Formula, Case, Theory, Remark, seg. energy w.r.t. mid-slab (favorable if negative) [eV per Gd]
vacuum-separated Hf0.5Zr0.5O2 (101) slab containing 6 cation planes and constructed from the tetragonal structure (space group P42/nmc), "indexed on a 3.6 × 3.6 × 5.2 Å cell, Hf and Zr in alternate planes, bare, doped with 2 Gd for Hf and 1 O vacancy per 45 Å² cell, dopants in the outermost cation layer", PBEsol on r2SCAN+rVV10 geometries, the same calculation in r2SCAN+rVV10 missed its lab check; the doped film is only metastable; the doped film is only metastable with the dopants in the middle, -0.624
vacuum-separated ZrO2 (101) slab containing 6 cation planes and constructed from the tetragonal structure (space group P42/nmc), "Miller indices based on a 3.6 × 3.6 × 5.2 Å unit cell, unpassivated, 2 Gd_Zr + 1 V_O per 45 Å² cell, Gd in the surface cation layer", r2SCAN on r2SCAN+rVV10 geometries, the same calculation in r2SCAN+rVV10 missed its lab check; the doped film is only metastable with the dopants in the middle, -0.565